{"compound": "SnRh4Y2Mg2Si3", "space_group": "C2/m", "method": "HISS", "remark": "doubtful: it includes the strain energy of another functional's geometry", "energy relative to the ordered Cm structure [meV per atom]": 9.543}
{"compound": "Co2NiIr2Al5", "space_group": "P1", "system": "P1 order", "method": "DFT (r2SCAN)", "remark": "doubtful: the cells may be in different spin or electronic states, so their differences needn't come from the stated change", "energy relative to the ordered Cm structure [meV per atom]": 17.08}